Computed values

DFT (r2SCAN) predicts that an As vacancy near the interface of Al2O3 on In0.5Ga0.5As(110) (0.6 Å into the In0.5Ga0.5As from interface 1, the upper (110) face of In0.5Ga0.5As against Al2O3, at a site bonded to 1 Al + 2 Ga + 1 In, Fermi level at the VBM of In0.5Ga0.5As, against grey As) (remark: one site in one model; not checked against measurements) has an E_f (q = +3) of 1.84 eV, an E_f (q = +2) of 1.50 eV, an E_f (q = +1) of 0.86 eV and an E_f (q = 0) of 1.11 eV.

hybrid DFT (HSE06) predicts that an Au interstitial defect (Au_{i}) in cubic cerium dioxide (remark: a lower state may be missing; spin-orbit coupling matters here, and is left out; less sure for a partly filled d or f shell; r2SCAN misplaces the host's 4f levels; an unsure finite-size correction; the host's gap may be too narrow; this method missed its lab check) has a (5+/3+) transition level above the valence band of 0.65 eV and a (5+/3+) transition level below the conduction band of 2.98 eV.

DFT-PBEsol predicts that Sn5 adsorbed on single-layer 1T-SnS2 (minimum-energy configuration found, non-reacted with the surface) (remark: the same calculation in r2SCAN+rVV10 missed its lab check; the program warned about an electronic state) has an E_bind per atom, free-atom reference (positive = stable) of 3.02 eV.

DFT-PBEsol predicts that hexagonal ZnO (zinc oxide) (P6_3mc, #186) (wurtzite, uniaxial tension along [10-11], all other stress components relaxed) (remark: the same calculation in r2SCAN missed its lab check) has an ideal strength in tension (first peak of the true stress vs. strain curve) of 21.7 GPa.